Q: What does PBEsol give for beta-Si$_3$N$_4$ (starting from the P63 structure)?
A: The crystal density is 3.176 g/cm3, the mean nearest-neighbour distance is 1.737 Å, the lattice parameter along the a axis is 7.628 Å, the cell length c is 2.912 Å and the d$_{min}$(Si–any atom) is 1.734 Å.
As measured, Si3N4 (P63/m) has a density of 3.21 g/cm³ (β, X-ray) and a = 7.59, c = 2.92 Å (β, powder, X-ray and electron diffraction).

Q: What does r2SCAN give for Sr2PbZrO6 (Fm-3m)?
A: The crystal density is 6.439 g/cm3, the mean nearest-neighbour distance is 2.248 Å, the lattice parameter along the a axis is 8.376 Å and the average distance from the Pb site to its 6 nearest neighbors is 2.126 Å.

Task: estimate the PBE result for wurtzite ZnO (P63mc).
Answer: crystal density 5.444 g/cm3, mean nearest-neighbour distance 2.003 Å, lattice parameter along the a axis 3.287 Å, cell length c 5.305 Å and average distance from the O site to its 4 nearest neighbors 2.005 Å
In experiments on ZnO (P63mc), the density is 5.7 g/cm³ (zincite) and a = 3.249 Å.

Q: What does rev-vdW-DF2 give for WTiSe2Te2 (P-6m2)?
A: The crystal density is 7.618 g/cm3, the mean nearest-neighbour distance is 2.663 Å, the lattice parameter along the a axis is 3.447 Å, the cell length c is 13.66 Å and the average distance from the Ti site to its 6 nearest neighbors is 2.749 Å.

Q: What does PBE give for rhombohedral potassium rubidium cadmium oxide (KRbCd$_2$O$_3$) (R$\bar{3}$m)?
A: The crystal density is 3.151 g/cm3, the mean nearest-neighbour distance is 2.438 Å, the lattice parameter along the a axis is 6.905 Å, the cell length c is 15.22 Å and the average distance from the Cd site to its 3 nearest neighbors is 2.090 Å.

Q: What does PBE give for monoclinic Au$_6$STeCl$_2$ (C2)?
A: The crystal density is 9.810 g/cm3, the mean nearest-neighbour distance is 2.560 Å, the lattice parameter along the a axis is 6.991 Å, the lattice constant b is 7.101 Å, the cell length c is 9.638 Å and the lattice parameter β (conventional cell) is 92.09 °.

Q: What does PBE give for monoclinic Zr$_3$Si$_3$N$_8$ (Pm)?
A: The crystal density is 4.089 g/cm3, the mean nearest-neighbour distance is 1.835 Å, the lattice parameter along the a axis is 7.987 Å, the lattice constant b is 3.178 Å, the cell length c is 8.384 Å and the lattice parameter β (conventional cell) is 116.3 °.

Q: What does PBEsol give for trigonal zirconium niobium nitride (ZrNbN$_2$) (P$\bar{3}$m1)?
A: The crystal density is 7.725 g/cm3, the mean nearest-neighbour distance is 2.243 Å, the lattice parameter along the a axis is 3.013 Å, the cell length c is 5.799 Å and the average distance from the Nb site to its 6 nearest neighbors is 2.220 Å.